Calculated properties

PBE run on W2MoC3 [P-6m2] finished: density of states within about 0.2 eV of the Fermi level = 0.177 states/eV per atom